Formula & Symmetry & System & Functional & Remark & Result \\
\hline
amorphous In-Ga-O with In:Ga = 1:5 & - & Ga atom (bonded to 4 O; 3.43 Å from the defect) at an O vacancy holding one H (charge +1; as H on metal; the missing O was bonded to 3 Ga; nearest metals Ga at 1.9 Å, Ga at 2.1 Å, Ga at 2.3 Å, In at 3.0 Å and Ga at 3.4 Å) & LAK on r2SCAN geometries & such values missed their lab check; a learned potential made the glass & quadrupole coupling C_Q of ⁷¹Ga 12.5 MHz \\
elementary step AlI* → Al* + I* on Al/Sc-terminated Al$_{3}$Sc(111) & - & - & harmonic transition-state theory on optB88-vdW//rev-vdW-DF2 & the same calculation in rev-vdW-DF2 missed its lab check on barriers & log10 of the forward rate constant in s⁻¹ (200 °C) 12.4; log10 of the forward rate constant in s⁻¹ (300 °C) 12.4; log10 of the forward rate constant in s⁻¹ (400 °C) 12.4; log10 of the backward rate constant in s⁻¹ (300 °C, per site at unit coverages) 10.1; log10 of the reaction probability per collision from the gas (300 °C) 0.0 \\
gaseous NbBr⁻ & - & sextet, anion of: niobium monobromide & r2SCAN-D4//ωB97X-D3(BJ) & a ground state's spin is unsure & electronic energy of the quartet relative to the sextet 0.44 eV \\
amorphous gallium zinc oxide (1:5 Ga:Zn) with one O replaced by F & - & at an O position whose bonds to Zn were 1.90, 1.95, 1.99 and 2.06 Å long before the defect was created & HSE06 (relaxed in HSE06) & a learned potential made the glass; not checked against measurements; one site in one model; includes a lasting rearrangement of the glass & transition level below conduction band (+1/-1) -0.32 eV \\
diamond cubic silicon & Fd-3m, #227 & defect pair of hydrogen in an interstitial position and substitutional zinc, charge 0, spin 1/2, about C1 symmetry, nucleus: Si with 4 Si at 2.35 to 2.36 Å, 3.76 Å from the atom with the most spin & PBEsol on HSE06 geometries & probably depends on the cell's size; the isotropic part lacks core polarization & isotropic ²⁹Si hyperfine coupling a -5.90 MHz; axial ²⁹Si hyperfine coupling b (A∥ = a + 2b) -2.92 MHz \\
aqueous conversion of [Ge(HO2)(OH)5]²⁻ (octahedral, singlet, ligand bound by 1 O, protonated at O) to [GeO(HO2)(OH)3]²⁻ (trigonal bipyramidal, singlet, ligand bound by 1 O, protonated at O) & - & balanced by liquid water; ligand, in any protonation state: peroxide & r2SCAN-D4/SMD//B3LYP-D4 with no outer waters & not checked against measurements & standard Gibbs energy change at 25 °C 18.5 kJ/mol \\
reaction Co(iPr-dad)2(g) + SiH3CH3(g) → CoSi(s) + 2 CH3CH(CH3)NCCHNC(CH3)CH3(g) + 1/2 C2H4(g) + 4 H2(g) & - & iPr-dad: 1,4-diisopropyl-1,4-diazabutadiene & ωB97M-V with measured sublimation enthalpies and rev-vdW-DF2's formation energy of the solid & this method missed its lab check & reaction enthalpy at 298 K 3.09 eV \\
the reaction Ni(tmeda)(C2H5)Cl* → Ni(tmeda)(C2H4)Cl* + H* on Al/Ni-terminated NiAl(110) & - & tmeda: tetramethylethylenediamine & rev-vdW-DF2 & - & C-H distance in the transition state (breaking bond) 1.62 Å; magnitude of the transition state's imaginary frequency (rigid slab) 982 cm-1; net Bader charge on the adsorbate in the transition state -0.29 e; zero-point correction to the forward barrier -0.16 eV \\
amorphous Si3N4 with 4.3 NH2 and 4.3 NH per nm² & - & reaction AlH3(NMe3) → AlH3* + NMe3 (AlH3(NMe3) = trihydrido(trimethylamine)aluminium), 1.16 nm² cell & rev-vdW-DF2//r2SCAN+rVV10 & not checked against measurements; its edge-sharing tetrahedra may be unusually reactive; one patch of a glass that a learned potential made; the slab has a lower form & reaction energy (from the separated reactants to the adsorbed products) -0.83 eV; reaction energy (from the separated reactants to the separated products) -0.31 eV; desorption energy of the gaseous product 0.52 eV \\
MoCl$_{4}$* + SiI$_{3}$* -> MoCl$_{3}$* + SiClI$_{3}$* on Si-terminated Mo$_{3}$Si (110) & - & - & r2SCAN+rVV10//rev-vdW-DF2 & the same calculation in rev-vdW-DF2 missed its lab check & activation barrier from the separately adsorbed reactants 1.11 eV \\
bixbyite-structure In$_{2}$O$_{3}$(111) fluorinated to 3.4 F per nm² & - & reaction In* + 3 F* + 2 SiBr4(g) → In vacancy + InFBr2(g) + 2 SiFBr3(g) at a top In atom (originally bonded to 3 O and 3 F), 1.78 nm² slab cell & HSE06-D3(BJ)//r2SCAN+rVV10 & r2SCAN+rVV10 missed its lab check on which materials etch & overall reaction energy per atom removed 3.45 eV \\
α-cristobalite SiO$_{2}$(101) with 4.9 Q³ silanols/nm² & - & O atom (bonded to C and Al; accepting an H bond from O; one of 2 alike) of intact adsorbed Al(OiPr)3, θ = 0.61 nm⁻² & PBEsol ΔSCF on r2SCAN+rVV10 geometries & its lab check passed, but had no case like this & core-level O 1s binding energy (from the vacuum level of the adsorbate-free surface, calibrated to one measured line) 536.64 eV; core-level O 1s binding-energy shift (relative to the substrate's own line) -1.31 eV \\
the reaction Ru(EtCp)(dmpd)* + O* → Ru(cyclo[C(CH2CH3)CCHCHCH])(dmpd)* + OH* on Ru(10-15) & - & dmpd: 2,4-dimethylpentadienyl & r2SCAN+rVV10//rev-vdW-DF2 & this method puts whole depositions too far uphill & reaction energy (each species adsorbed separately) -1.30 eV \\
loss of Cl from Al(N(CH$_{3}$)$_{2}$)Cl* to form Al(N(CH$_{3}$)$_{2}$)* and Cl* on the mixed Al/Rh termination of RhAl(110) & - & - & RPBE//rev-vdW-DF2 & this method puts whole depositions too far uphill & reaction energy (each species adsorbed separately) 0.29 eV \\
NiSi (nickel monosilicide) & Pnma, #62 & one B atom captured by the Ni monovacancy, B coordinated by 4 Si and 1 Ni & r2SCAN & - & vibrational energy ħω of B in the fixed host (lowest of three modes) 52 meV; vibrational energy ħω of B in the fixed host (middle of three modes) 71 meV; vibrational energy ħω of B in the fixed host (highest of three modes) 74 meV \\
amorphous Ga2O3 & - & Ga atom (neighbours O at 1.82, 1.83 and 1.93 Å; nearest metal Ga at 2.90 Å; 2.63 Å from the defect) with the most spin in its sphere at interstitial H (charge 0; as a hydroxyl; nearest metals Ga at 2.4 Å, Ga at 2.6 Å, Ga at 2.6 Å, Ga at 3.2 Å and Ga at 3.2 Å) & LAK on r2SCAN geometries & a learned potential made the glass; this form is never the stable one in HSE06 & net s spin on the atom (in its PAW sphere) 0.125 electrons; net p spin on the atom (in its PAW sphere) 0.107 electrons; net d spin on the atom (in its PAW sphere) 0.008 electrons \\
O-substituted GaN (P63mc, N-site dopant fraction 2.78%, dopant concentration 1.2×10²¹ cm⁻³) & - & periodic charge-neutral doping, pristine r2SCAN lattice constants, SOC not included & LAK on r2SCAN geometries & the same calculation in HSE06 missed its lab check & optical effective mass along c (undoped host with as many electrons in rigid bands) 0.427 m_e; optical effective mass perpendicular to c (undoped host with as many electrons in rigid bands) 0.478 m_e \\
Ca-doped polar orthorhombic ZrO$_{2}$ (Pca2₁) with Ca on 6.25% of cation sites and charge-compensating vacancies on 3.12% of O sites & - & unstressed, one Zr$_{30}$Ca$_{2}$O$_{62}$ special quasi-random structure, single-domain, long axis labelled 1, positive 3 along the polarization relative to the fluorite parent phase & r2SCAN+rVV10 & not checked against measurements; the polar phase is strongly distorted & piezoelectric constant d33 0.9 pm/V; piezoelectric constant d31 7.1 pm/V; piezoelectric constant d32 -5.2 pm/V; piezoelectric constant d15 4.4 pm/V; piezoelectric constant d24 12.8 pm/V; piezoelectric constant d33,f of a clamped film (along c) 1.02 pm/V \\
gas-phase reaction [PbBr2]2 → 2 PbBr2 & - & - & a collision-limit estimate on ωB97M(2)//PBE0-D3(BJ) & not checked against measurements & log10 of an upper bound on the high-pressure rate constant in s⁻¹ (200 °C) 5.2; log10 of an upper bound on the high-pressure rate constant in s⁻¹ (300 °C) 7.7; log10 of an upper bound on the high-pressure rate constant in s⁻¹ (400 °C) 9.4 \\
layer of (100)-oriented o-Hf$_{0.5}$Zr$_{0.5}$O$_{2}$ with an amorphous SiO$_{2}$ underlayer & - & O atom (bonded to 1 Si at 1.67 Å, 1 Zr at 2.03 Å and 1 Hf at 2.32 Å; 2.0 Å from the defect's centre; 0.1 Å into the amorphous SiO2 from the interface) at an O vacancy (charge 0; 0.3 Å into the orthorhombic Hf0.5Zr0.5O2 from the interface) in a stack & r2SCAN ΔSCF on HSE06 geometries & atoms' shifts narrowly missed their lab check; one small model of the interface; the alloy is an ordered stand-in & core-level O 1s binding-energy shift (relative to the same atom without the defect) -0.32 eV \\
AlCl3 on the bare TiC(100) surface & - & 0.82 intact molecules per nm² & vdW-DF2 & the same calculation in r2SCAN+rVV10 missed its lab check & adsorption energy (against half a free Al2Cl6 molecule) -1.37 eV \\
amorphous In-Ga-Zn oxide (In:Ga:Zn = 1:1:2) & - & In atom (bonded to 5 O and 1 H; to 6 O without the defect; 2.02 Å from the defect) at an O vacancy holding one H (charge -1; as H on metal; the missing O was bonded to 2 In and 2 Zn; nearest metals In at 1.7 Å, Zn at 1.9 Å, Zn at 2.0 Å, Zn at 2.6 Å and Zn at 3.3 Å) & r2SCAN & not checked against measurements; a learned potential made the glass; it may ionize in a larger cell; metals trap two of the electrons, and in HSE06 such forms are almost never as stable as charge +1; includes a lasting rearrangement of the glass; without the cell's charged background, about 0.2 eV higher per unit of positive charge; with the core hole its sign may differ & initial-state In 1s binding-energy shift (relative to its element's mean in the defect-free film) 0.52 eV; initial-state In 1s binding-energy shift (relative to the same atom without the defect) 0.12 eV \\
w-aluminum nitride & - & defect pair of nitrogen-site carbon and aluminum-site boron, most favourable atomic arrangement for each defect charge & r2SCAN & not checked against measurements & transition level above valence band (+2/0) 0.50 eV; pressure coefficient of the transition level's height above the valence band (+2/0) -19 meV/GPa; pressure coefficient of the transition level's depth below the conduction band (+2/0) 61 meV/GPa \\
holes self-trapped as a peroxide in the +2 charge state in amorphous indium zinc oxide (In:Zn atomic ratio 1:3) & - & on atoms within a few Å of an O site at the top of the valence band, originally bonded to Zn at 1.98 Å, Zn at 1.98 Å, In at 2.07 Å, Zn at 2.14 Å & HSE06 (relaxed in HSE06) & a learned potential made the glass; not checked against measurements, and a related check on crystals missed; one site in one model & effective correlation energy U -0.57 eV \\